Simulation summary

Task: estimate the DFT-PBEsol result for Ga₃AlAsP₂Sb [Aem2].
Answer: lattice constant a 8.019 Å, lattice constant b 8.018 Å and lattice constant c 11.29 Å

Q: What does DFT-PBEsol give for Ga₄Al₃As₇ [Cm]?
A: The lattice constant a is 6.967 Å, the lattice constant b is 4.024 Å and the lattice constant c is 23.09 Å.

Task: estimate the PBE+D3(BJ) result for SnSSe [Cm].
Answer: lattice constant a 13.00 Å, lattice constant b 7.506 Å, lattice constant c 5.921 Å and β of the conventional cell 90.29 °

Task: estimate the DFT-r2SCAN result for ordered Sn₀.₄Si₀.₁Ge₀.₅ [Imm2].
Answer: lattice constant a 4.246 Å, lattice constant b 4.251 Å and lattice constant c 30.20 Å

Task: estimate the DFT-r2SCAN result for a substitutional Al impurity at the Si site (Al_Si) (next to 2 Si, 3 Ti and 4 Zr) in ordered Zr₀.₅Ti₀.₅Si [P2₁/m] (25% Al-doped).
Answer: lattice constant a 5.250 Å, lattice constant b 3.717 Å, lattice constant c 6.902 Å, mean distance from the doped site to its 9 nearest neighbours 2.705 Å and change in volume per atom 3.316 %

Q: What does DFT-PBE give for TaWB₂ [R3̄m]?
A: The lattice constant a is 3.200 Å and the lattice constant c is 15.73 Å.

Q: What does DFT-PBEsol give for a substitutional Al impurity at the In site (Al_In) in InBP₂ [R3m] (1 out of 7)?
A: The lattice constant a is 3.609 Å, the lattice constant c is 18.66 Å, the mean distance from the doped site to its 4 nearest neighbours is 2.306 Å and the change in volume per atom is -1.826 %.

Task: estimate the DFT-r2SCAN result for a substitutional Ge impurity at the Sb site (Ge_Sb) in In₃As₂Sb [P3m1] (1 out of 4).
Answer: lattice constant a 4.380 Å, lattice constant c 10.88 Å, mean distance from the doped site to its 4 nearest neighbours 2.623 Å and change in volume per atom -1.912 %

Task: estimate the DFT-r2SCAN result for Sr substituting for Ba (5-fold site) in Ba5Al5Pb [P-6m2] (1 in 15).
Answer: lattice constant a 6.076 Å, lattice constant c 11.17 Å, mean distance from the doped site to its 5 nearest neighbours 3.503 Å and change in volume per atom -1.053 %

Q: What does DFT-PBEsol give for Li2TaNbO6 [R-3]?
A: The lattice constant a is 5.162 Å, the lattice constant c is 13.72 Å, the density is 6.037 g/cm³, the mean distance to the nearest neighbour is 1.982 Å and the shortest distance between two atoms is 1.980 Å.

Q: What does DFT-PBE give for a substitutional Ge impurity at the Ga site (Ge_Ga) in zinc-blende gallium phosphide (1 out of 16)?
A: The lattice constant a is 5.522 Å, the mean distance from the doped site to its 4 nearest neighbours is 2.436 Å and the change in volume per atom is 0.955 %.

Q: What does PBE+D3(BJ) give for Bi substituting for Se (site 2 of 6) in Ta2Se3Te [P3m1] (1 in 18)?
A: The lattice constant a is 3.482 Å, the lattice constant c is 25.25 Å, the mean distance from the doped site to its 3 nearest neighbours is 2.930 Å and the change in volume per atom is 0.566 %.

Task: estimate the DFT-PBE result for B2 TiCo (remark: doubtful).
Answer: lattice constant a 2.971 Å, density 6.766 g/cm³, mean distance to the nearest neighbour 2.573 Å and mean distance from Ti to its 8 nearest neighbours 2.573 Å
As measured, it has a = 2.994 Å (cubic).

Task: estimate the PBE+D3(BJ) result for a substitutional Se impurity at the I site (Se_I) in FeOCl-type titanium nitride iodide (1 out of 8).
Answer: lattice constant a 3.420 Å, lattice constant b 3.960 Å, lattice constant c 8.917 Å, mean distance from the doped site to its 2 nearest neighbours 2.532 Å and change in volume per atom -1.448 %

Task: estimate the DFT-r2SCAN result for TaNbCN [Pmm2].
Answer: lattice constant a 2.864 Å, lattice constant b 3.001 Å and lattice constant c 10.37 Å

Q: What does DFT-PBEsol give for Co4SiGe3 [Cm]?
A: The lattice constant a is 11.51 Å, the lattice constant b is 3.643 Å, the lattice constant c is 4.852 Å, the density is 7.969 g/cm³, the mean distance to the nearest neighbour is 2.337 Å and the β of the conventional cell is 99.42 °.

Task: estimate the DFT-PBEsol result for a substitutional P impurity at the O site (P_O) in sinoite (disilicon dinitride oxide) (25% P-doped).
Answer: lattice constant a 9.277 Å, lattice constant b 5.499 Å, lattice constant c 4.848 Å, mean distance from the doped site to its 2 nearest neighbours 2.202 Å and change in volume per atom 3.061 %

Q: What does DFT-PBEsol give for a substitutional Se impurity at the As site (Se_As) in K₅AuAs₂ [P6₃/mmc] (1 out of 8)?
A: The lattice constant a is 5.685 Å, the lattice constant c is 19.36 Å, the mean distance from the doped site to its nearest neighbour is 2.570 Å and the change in volume per atom is 1.068 %.

Task: estimate the DFT-PBEsol result for MnVP₂ [Pmn2₁].
Answer: lattice constant a 3.072 Å, lattice constant b 5.277 Å, lattice constant c 5.930 Å, density 5.797 g/cm³, mean distance to the nearest neighbour 2.300 Å and shortest distance between two atoms 2.293 Å

Q: What does DFT-PBEsol give for germanium dioxide [I4₁/amd]?
A: The lattice constant a is 3.727 Å and the lattice constant c is 9.092 Å.

Q: What does DFT-PBEsol give for Sb substituting for Si in zinc-blende SiGe [F-43m] (1 in 16)?
A: The lattice constant a is 5.584 Å, the mean distance from the doped site to its 4 nearest neighbours is 2.630 Å and the change in volume per atom is 1.470 %.

Task: estimate the DFT-r2SCAN result for BaGa5 [P6/mmm].
Answer: lattice constant a 4.579 Å, lattice constant c 7.410 Å, density 5.997 g/cm³, mean distance to the nearest neighbour 2.846 Å and mean distance from Ga to its 7 nearest neighbours 2.840 Å

Q: What does rev-vdW-DF2 give for PtSSe [P3m1]?
A: The lattice constant a is 3.682 Å.

Task: estimate the DFT-PBE result for PtPd₃SiGe₃ [Pm].
Answer: lattice constant a 5.790 Å, lattice constant b 3.603 Å and lattice constant c 6.247 Å